Simulation summary

rhombohedral As4 Ga5 In1 (space group R3m) | HSE06+SOC | intrinsic carrier concentration at 300 K: 2e+21 per cm³ | intrinsic carrier concentration at 600 K: 2e+21 per cm³ | intrinsic carrier concentration at 900 K: 2e+21 per cm³
rhombohedral Ca4 Mg1 Se5 (space group R-3m), n-type carriers | r2SCAN+SOC | thermoelectric power at 300 K and a carrier density of 1e+18 cm⁻³: -505 μV K⁻¹ | thermoelectric power at 300 K and a carrier density of 1e+19 cm⁻³: -309 μV K⁻¹ | thermoelectric power at 300 K and a carrier density of 1e+20 cm⁻³: -131 μV K⁻¹ | thermoelectric power at 300 K and a carrier density of 1e+21 cm⁻³: -26 μV K⁻¹
C2H9Ag2N2S3Sb (space group Pc) | r2SCAN and r2SCAN+rVV10 | wavenumber of the highest-lying longitudinal polar phonon: 3431 cm⁻¹
cubic Y₂O₃, valence-band holes | r2SCAN+SOC | thermoelectric power at 900 K and a carrier density of 1e+18 cm⁻³: 844 μV K⁻¹ | thermoelectric power at 900 K and a carrier density of 1e+19 cm⁻³: 646 μV K⁻¹ | thermoelectric power at 900 K and a carrier density of 1e+20 cm⁻³: 448 μV K⁻¹ | thermoelectric power at 900 K and a carrier density of 1e+21 cm⁻³: 249 μV K⁻¹
tetragonal Ag2 P2 Si1 (space group I-42d) | HSE06+SOC | σ/τ at zero doping and T = 300 K: 6.3e-06 ×10¹⁸ per Ω m s | σ/τ at zero doping and T = 600 K: 0.0069 ×10¹⁸ per Ω m s | σ/τ at zero doping and T = 900 K: 0.092 ×10¹⁸ per Ω m s
orthorhombic F5 K2 Sb1 (space group Cmcm), n-type carriers | HSE06+SOC | peak τ-scaled power factor σS²/τ at 300 K: 7.0 ×10¹⁰ W/(m K² s) | peak τ-scaled power factor σS²/τ at 600 K: 20 ×10¹⁰ W/(m K² s) | peak τ-scaled power factor σS²/τ at 900 K: 35 ×10¹⁰ W/(m K² s)
CuZn2InSe4 (space group I-42m) | r2SCAN+SOC (remark: The undoped crystal's own electrons and holes change the coefficient by 10 μV/K or more up to 10¹⁸ per cm³ at 600 K and up to 10¹⁹ at 900 K, and the second set's often at heavier doping and lower temperature too. Those values, of which some even have their sign reversed, hang on the gap, and on giving electrons and holes the same relaxation time. r2SCAN usually makes a gap too narrow. HSE06 gives these bands a gap of 1.37 eV) | intrinsic thermopower at 600 K: -431 μV K⁻¹ | intrinsic thermopower at 900 K: -281 μV K⁻¹
trigonal Ag2 Al1 Ga1 O4 (space group P-3m1) | DFT (r2SCAN) | Fröhlich-model mass m* of conduction electrons: 0.45 mₑ
SrMgSbF (space group P4/nmm), at 300 K | DFT (r2SCAN) | frequency below which phonons contribute 50% of κL: 54 cm⁻¹ | frequency below which phonons contribute 90% of κL: 211 cm⁻¹
rhombohedral O2 Ti3 (space group R-3c) | DFT (r2SCAN) | ħω_p: 1.8 eV | r.m.s. band velocity at the Fermi level: 0.24 ×10⁶ m/s | density of states at the Fermi level for both spins: 0.24 per eV per atom | electron-phonon interaction constant λel-ph: 0.22 | transport EPC parameter: 0.23 | energy below which phonons contribute 50% of the transport coupling constant λtr: 26 meV
Ag2In2SiSe6 (space group Cc), electrons | r2SCAN+SOC | thermoelectric power at 900 K and a carrier density of 1e+18 cm⁻³: -407 μV K⁻¹ | thermoelectric power at 900 K and a carrier density of 1e+19 cm⁻³: -226 μV K⁻¹ | thermoelectric power at 900 K and a carrier density of 1e+20 cm⁻³: -84 μV K⁻¹
orthorhombic Cu2 S2 Se2 Sn1 Zn1 (space group Fmm2), n-type carriers | r2SCAN+SOC (remark: The undoped crystal's own electrons and holes change the coefficient by 10 μV/K or more up to 10¹⁹ per cm³ at 600 K and up to 10¹⁹ at 900 K, and the second set's often at heavier doping and lower temperature too. Those values hang on the gap, and on giving electrons and holes the same relaxation time. r2SCAN usually makes a gap too narrow. HSE06 gives these bands a gap of 0.82 eV) | thermoelectric power at 300 K and a carrier density of 1e+18 cm⁻³: -171 μV K⁻¹ | thermoelectric power at 300 K and a carrier density of 1e+19 cm⁻³: -69 μV K⁻¹ | thermoelectric power at 300 K and a carrier density of 1e+20 cm⁻³: -60 μV K⁻¹
orthorhombic Cu1 In1 S1 Se1 (space group I2₁2₁2₁) | r2SCAN+SOC (remark: The undoped crystal's own electrons and holes change the coefficient by 10 μV/K or more up to 10¹⁸ per cm³ at 300 K, up to 10¹⁹ at 600 K and up to 10²⁰ at 900 K, and the second set's often at heavier doping and lower temperature too. Those values, of which some even have their sign reversed, hang on the gap, and on giving electrons and holes the same relaxation time. r2SCAN usually makes a gap too narrow. HSE06 gives these bands a gap of 0.97 eV) | undoped Seebeck coefficient at 300 K in the density-of-states scattering model: -259 μV K⁻¹ | undoped Seebeck coefficient at 600 K in the density-of-states scattering model: -114 μV K⁻¹ | undoped Seebeck coefficient at 900 K in the density-of-states scattering model: -76 μV K⁻¹
tetragonal As4 Be1 Sn2 Zn1 (space group I-4) | DFT (r2SCAN) | first moment of the normalized beryllium partial phonon density of states: 445 cm⁻¹ | first moment of the normalized zinc partial phonon density of states: 151 cm⁻¹ | first moment of the normalized tin partial phonon density of states: 138 cm⁻¹ | first moment of the normalized arsenic partial phonon density of states: 174 cm⁻¹
rhombohedral Cr2 O8 Rb2 Sr1 (space group R-3m), valence-band holes | r2SCAN+SOC | thermoelectric power at 600 K and a carrier density of 1e+18 cm⁻³: 786 μV K⁻¹ | thermoelectric power at 600 K and a carrier density of 1e+19 cm⁻³: 588 μV K⁻¹ | thermoelectric power at 600 K and a carrier density of 1e+20 cm⁻³: 390 μV K⁻¹ | thermoelectric power at 600 K and a carrier density of 1e+21 cm⁻³: 200 μV K⁻¹
Sr2ZnSbP (space group P21/m), electrons | HSE06+SOC | thermoelectric power at 600 K and a carrier density of 1e+18 cm⁻³: -644 μV K⁻¹ | thermoelectric power at 600 K and a carrier density of 1e+19 cm⁻³: -447 μV K⁻¹ | thermoelectric power at 600 K and a carrier density of 1e+20 cm⁻³: -252 μV K⁻¹ | thermoelectric power at 600 K and a carrier density of 1e+21 cm⁻³: -87 μV K⁻¹